Crystal  System  Functional  Remark  H − H(separated reactants) at 298 K [kJ mol⁻¹]
reactant complex of the gas-phase ligand exchange Pt(acac)2 + Al(CH3)3 → Pt(acac)(CH3) + Al(acac)(CH3)2  singlet; acac: acetylacetonate  PBE0-D3(BJ)//ωB97X-D3(BJ)  not checked against measurements  -57.8
an intermediate of the gas-phase ligand exchange Mo(CH2CHCH2)Cp(CO)2 + AlH3 → MoH(CH2CHCH2)(CO)2 + AlH2Cp  singlet, with both the old and the new bonds  PBE0-D3(BJ)//ωB97X-D3(BJ)  not checked against measurements  -39.8
gas-phase H + VCl4 abstraction product complex before dissociation into VCl3 and HCl  multiplicity = 3  r2SCAN-D4//ωB97X-D3(BJ)  not checked against measurements  -158.1
the reactant complex of the gas-phase ligand exchange Ir(MeCp)(cod) + AlH3 → IrH(cod) + AlH2(MeCp)  singlet; cod: 1,5-cyclooctadiene  PBE0-D3(BJ)//ωB97X-D3(BJ)  not checked against measurements  -71.0
intermediate complex in the ligand exchange Al(CH3)2Cl + AlH3 → AlH(CH3)Cl + AlH2(CH3) in the gas phase  spin multiplicity 1, containing both the breaking and the forming bonds  PW6B95-D3(BJ)//ωB97X-D3(BJ)  not checked against measurements  -111.9
the reactant complex of the gas-phase oxidative addition RhCl(PF3)2 + CH3CH2I → Rh(C2H5)ClI(PF3)2  singlet  r2SCAN-D4//ωB97X-D3(BJ)  not checked against measurements  -101.1
TaClF4···AlCl2F product complex formed by gas-phase ligand exchange between TaF5 and AlCl3  S = 0  r2SCAN-D4//ωB97X-D3(BJ)  not checked against measurements  -144.3
the product complex of the gas-phase ligand exchange GaF3 + SiH2Cl2 → GaHF2 + SiHCl2F  singlet  PW6B95-D3(BJ)//ωB97X-D3(BJ)  not checked against measurements  -126.5
the reactant complex of the gas-phase reaction HfCp2Cl2 + HOSiH2OSiH2OH → Hf(OSiH2OSiH2OH)CpCl2 + CpH  singlet; second reactant: a molecular model of a pair of neighbouring silanols; surface modeled: silica  PW6B95-D3(BJ)//ωB97X-D3(BJ)  not checked against measurements  -48.2
an intermediate of the gas-phase ligand exchange ScBr3 + Al(CH3)2Cl → ScBr2Cl + Al(CH3)2Br  singlet, with both the old and the new bonds  PW6B95-D3(BJ)//ωB97X-D3(BJ)  not checked against measurements  -164.9
product complex for SiCl3(CH2CH2CH3) + Si(NH2)3 → SiCl2(CH2CH2CH3) + SiCl(NH2)3 in the gas phase  doublet; second reactant: a molecular model of a K centre, which is a threefold Si with an unpaired electron; surface modeled: silicon nitride  PW6B95-D3(BJ)//ωB97X-D3(BJ)  not checked against measurements  -57.8
pre-reaction adduct for gas-phase formation of CH3CHOH and Si(OH)(OSiH3)3 from CH3CH2OH and Si(O)(OSiH3)3  doublet; second reactant: a molecular model of a non-bridging oxygen, which is an Si-O radical; surface modeled: silica  r2SCAN-D4//ωB97X-D3(BJ)  not checked against measurements  -46.2
RhHF5···AlH2F product complex formed by gas-phase ligand exchange between RhF6 and AlH3  spin multiplicity 4  ωB97M-V//ωB97X-D3(BJ)  not checked against measurements  -664.9
reactant-side complex (gas-phase silylation, CuCl + SiH4 → Cu(SiH3) + HCl)  S = 0  r2SCAN-D4//ωB97X-D3(BJ)  not checked against measurements  -119.2
pre-reactive complex for CH3CH2OH + cyclo-(OSiH2OSiH2OSiH2OSiH2) → CH3CH2OSiH2OSiH2OSiH2OSiH2OH (gas phase)  singlet; second reactant: a molecular model of a siloxane ring of four Si; surface modeled: silica  r2SCAN-D4//ωB97X-D3(BJ)  not checked against measurements  -29.7
product complex of the gas-phase ligand exchange Nb((CH3)3CN)(N(CH3)2)3 + SiH2Cl2 → Nb((CH3)3CN)(N(CH3)2)2Cl + SiH2ClN(CH3)2  S = 0  PBE0-D3(BJ)//ωB97X-D3(BJ)  not checked against measurements  -140.9
RhCl2I···AlClI2 product complex formed by gas-phase ligand exchange between RhCl3 and AlI3  S = 0  PBE0-D3(BJ)//ωB97X-D3(BJ)  not checked against measurements; a ground state's spin is unsure  -268.8
exit-channel complex of the gas-phase AlCl3 + SiH4 → Al(SiH3)Cl2 + HCl silylation  S = 0  PW6B95-D3(BJ)//ωB97X-D3(BJ)  not checked against measurements  107.5
the reactant complex of the gas-phase abstraction Rh(cod)Cp + OH → Rh(cyclo[CH2CH2CHCHCH2CHCHCH])Cp + H2O  doublet; cod: 1,5-cyclooctadiene  PW6B95-D3(BJ)//ωB97X-D3(BJ)  not checked against measurements  -69.4
intermediate complex in the ligand exchange WF6 + BH3 → WHF5 + BH2F in the gas phase  spin multiplicity 1, containing both the breaking and the forming bonds  PBE0-D3(BJ)//ωB97X-D3(BJ)  not checked against measurements  -23.3
reactant complex (MoO2Br2 + Si(NH2)4 → MoO(NHSi(NH2)3)(OH)Br2, gas phase)  singlet; second reactant: a molecular model of an amino group; surface modeled: silicon nitride  ωB97M-V//ωB97X-D3(BJ)  not checked against measurements  -110.2
product complex for HfI4 + SiCl(OSiH3)3 → HfClI3 + SiI(OSiH3)3 in the gas phase  singlet; second reactant: a molecular model of a chloride; surface modeled: silica  PW6B95-D3(BJ)//ωB97X-D3(BJ)  not checked against measurements  -46.7
reactant complex (RC) for the ligand-exchange reaction TiCl4 + SiH3N(CH3)2 → Ti(N(CH3)2)Cl3 + SiH3Cl in the gas phase  S = 0  PW6B95-D3(BJ)//ωB97X-D3(BJ)  not checked against measurements  -47.4
reactant complex of the gas-phase reaction MoH2Cp2 + SiF(OSiH3)3 → MoHCp2F + SiH(OSiH3)3  singlet; second reactant: a molecular model of a fluoride; surface modeled: silica  PBE0-D3(BJ)//ωB97X-D3(BJ)  not checked against measurements  -34.2